compound & symmetry & system & functional & result & measured \\
\hline
AsSeTa₄ & Pmma & - & r2SCAN+rVV10 & density 13.37 g/cc; energy above the convex hull of competing phases 37 meV/atom; E_coh per atom 7.01 eV per atom; total DOS at the Fermi energy 0.33 per eV per atom & - \\
AlRe₂Si₇W₂ & Imm2 & - & DFT-r2SCAN & density 10.02 g/cc; energy above the convex hull of competing phases 53 meV/atom; E_coh per atom 5.94 eV per atom; total DOS at the Fermi energy 0.22 per eV per atom & - \\
Si₄W₃ & I4/mmm & - & DFT-r2SCAN & density 11.46 g/cc; energy above the convex hull of competing phases -3 meV/atom; E_coh per atom 6.35 eV per atom; total DOS at the Fermi energy 0.15 per eV per atom & - \\
barium aluminum niobate & P6₃/mmc & - & DFT-r2SCAN & density 6.22 g/cc; energy above the convex hull of competing phases 23 meV/atom; E_coh per atom 6.33 eV per atom & - \\
barium nickel pyrophosphate & P-1 & - & r2SCAN+U & density 4.30 g/cc; energy above the convex hull of competing phases -4 meV/atom & - \\
Cu₇O₃₂SrW₈ & C2 & - & r2SCAN+U & density 7.71 g/cc; energy above the convex hull of competing phases 45 meV/atom & - \\
Ca₂O₄Ti & Pbam & - & DFT-r2SCAN & density 3.77 g/cc; energy above the convex hull of competing phases 43 meV/atom; E_coh per atom 6.23 eV per atom & - \\
BiIn₁₅S₁₆Se₈ & Cm & - & HSEsol & density 4.17 g/cc & - \\
AlF₇Zr & P2₁/c & - & DFT-r2SCAN & density 4.00 g/cc; energy above the convex hull of competing phases 7 meV/atom; E_coh per atom 5.67 eV per atom & - \\
ReW₂ & I4/mmm & - & DFT-r2SCAN & density 19.67 g/cc; energy above the convex hull of competing phases 55 meV/atom; total DOS at the Fermi energy 0.62 per eV per atom & - \\
Ga7Se10 & R32 & - & DFT-r2SCAN & density 4.81 g/cc; energy above the convex hull of competing phases -1 meV/atom; E_coh per atom 3.36 eV per atom & - \\
alpha-tungsten disilicide & - & - & DFT-r2SCAN & density 9.90 g/cc; E_coh per atom 6.08 eV per atom; total DOS at the Fermi energy 0.064 per eV per atom & density = 9.88 g/cm³ (tetragonal MoSi2 type) \\
AlMo₆Si & Pm-3 & - & DFT-r2SCAN & density 8.82 g/cc; energy above the convex hull of competing phases -6 meV/atom; E_coh per atom 5.56 eV per atom; total DOS at the Fermi energy 0.48 per eV per atom & - \\
Re3InAs5Te & Fmm2 & - & r2SCAN+rVV10 & density 10.89 g/cc; energy above the convex hull of competing phases 170 meV/atom; E_coh per atom 4.45 eV per atom; total DOS at the Fermi energy 0.05 per eV per atom & - \\
half-Heusler CoNbSb & - & - & r2SCAN+rVV10 & density 8.71 g/cc; E_coh per atom 5.06 eV per atom; total DOS at the Fermi energy 1.137 per eV per atom & density = 8.853 g/cm³ (half-Heusler, polycrystal, from lattice constant, hot pressed at 1000 C, X-ray density) \\
Gd₂O₆U & P-3m1 & - & DFT-r2SCAN & density 9.09 g/cc; energy above the convex hull of competing phases 10 meV/atom; E_coh per atom 7.06 eV per atom & - \\
B₆C₃Ni₆TbY₂ & I4/mmm & - & DFT-r2SCAN & density 6.78 g/cc; energy above the convex hull of competing phases 0 meV/atom; total DOS at the Fermi energy 0.53 per eV per atom & - \\
CaLa₄N₃O₂ & R-3m & - & r2SCAN+rVV10 & density 6.43 g/cc; energy above the convex hull of competing phases 36 meV/atom; E_coh per atom 6.17 eV per atom; total DOS at the Fermi energy 0.16 per eV per atom & - \\
Dy4TeSe5 & Fdd2 & - & r2SCAN+rVV10 & density 6.61 g/cc; energy above the convex hull of competing phases 1 meV/atom & - \\
CsLi2Bi & Pmmn & - & r2SCAN+rVV10 & density 4.48 g/cc; energy above the convex hull of competing phases -22 meV/atom; E_coh per atom 2.26 eV per atom & - \\
zinc(II) oxide & Immm & - & DFT-r2SCAN & density 6.04 g/cc; energy above the convex hull of competing phases 93 meV/atom; E_coh per atom 3.67 eV per atom & ZnO (P63mc): cohesive energy = 174 kcal/mol (four-coordinate structure); ZnO (zincite, P63mc): density = 5.66 g/cm³ (293 K) \\
Mg₂N₃Pa & C2/m & - & DFT-r2SCAN & density 7.05 g/cc; energy above the convex hull of competing phases 50 meV/atom; E_coh per atom 5.40 eV per atom & - \\
B₄C₃₂Rb₃ & P2/m & non-spin-polarized & DFT-r2SCAN & density 1.99 g/cc; E_coh per atom 7.02 eV per atom; total DOS at the Fermi energy 0.073 per eV per atom & - \\
AgBa₃₂F₁₆O₄₈Y₁₅ & Cm & - & DFT-r2SCAN & density 5.52 g/cc; energy above the convex hull of competing phases 9 meV/atom; E_coh per atom 5.90 eV per atom & - \\
N₄W₃ & R-3m & - & r2SCAN+rVV10 & density 13.36 g/cc; energy above the convex hull of competing phases 342 meV/atom; E_coh per atom 6.59 eV per atom; total DOS at the Fermi energy 0.35 per eV per atom & - \\
TaMnIr2 & P4/mmm & - & DFT-r2SCAN & density 17.18 g/cc; energy above the convex hull of competing phases 58 meV/atom; E_coh per atom 6.90 eV per atom; total DOS at the Fermi energy 0.69 per eV per atom & - \\
KTa4BTe4 & Ima2 & - & DFT-r2SCAN & density 7.88 g/cc; energy above the convex hull of competing phases -42 meV/atom; E_coh per atom 5.48 eV per atom; total DOS at the Fermi energy 0.41 per eV per atom & - \\
Au₆KSb₂ & P4/mmm & - & DFT-r2SCAN & density 11.56 g/cc; energy above the convex hull of competing phases 46 meV/atom; E_coh per atom 3.09 eV per atom; total DOS at the Fermi energy 0.26 per eV per atom & - \\
B₂Ni₇Y₃ & Cmmm & - & DFT-r2SCAN & density 7.18 g/cc; E_coh per atom 5.15 eV per atom; total DOS at the Fermi energy 0.531 per eV per atom & - \\
Ca3Hf7C7O3 & P4/mmm & - & DFT-r2SCAN & density 9.70 g/cc; energy above the convex hull of competing phases 57 meV/atom; E_coh per atom 7.30 eV per atom; total DOS at the Fermi energy 0.09 per eV per atom & - \\
Cs₂Ge₂In₃Pd₄ & P-3m1 & non-spin-polarized & r2SCAN+rVV10 & density 6.49 g/cc; E_coh per atom 3.64 eV per atom; total DOS at the Fermi energy 0.266 per eV per atom & - \\
CaIn₂Rh & Cmcm & - & DFT-r2SCAN & density 6.96 g/cc; E_coh per atom 3.71 eV per atom; total DOS at the Fermi energy 0.463 per eV per atom & - \\